Computed values

## low-density a-InGaZnO4 model with ρ = 5.53 g·cm⁻³, In atom (bonded to 5 O; to 6 O without the defect; 2.43 Å from the defect) at an O vacancy holding two H (charge 0; as two H on metals; the missing O was bonded to 3 In and 1 Ga; nearest metals Ga at 1.9 Å, In at 2.3 Å, In at 2.4 Å, In at 2.8 Å and In at 3.6 Å)
LAK on r2SCAN geometries results
remark: such values missed their lab check, which had only other elements; a learned potential made the glass; includes a lasting rearrangement of the glass
¹¹⁵In nuclear quadrupole coupling constant (C_Q): -260 MHz